Computed values

According to r2SCANh, AlNaS2 [R-3m, rhombohedral] has a heat of formation of -1.4 eV per atom.
At the r2SCAN+U level, CoF6Mn2 [P-1, triclinic] shows a net spin moment of 0.2 μB per atom.
At the r2SCAN level, NaAlSi3O8 [P1] shows a net spin moment of 0.0 μB per atom.
At the HSE06 level, Hg2SnSe4 [Pmn21] shows a calculated E_g^dir of 1.08 eV.
At the r2SCAN level, Pd2Au2PbSb3 [Imm2] shows a bulk modulus B_0 of 97 GPa.
According to PBE, Hf3Ir2Pt13Sn2 [P4mm] has a net spin moment of 0.0 μB per atom.
According to r2SCAN+rVV10, RbVSe2 [Fddd] has a bulk modulus B_0 of 19 GPa.
At the r2SCAN level, Ag2BaSe4Ti [Ama2, orthorhombic] shows a heat of formation of -1.1 eV per atom.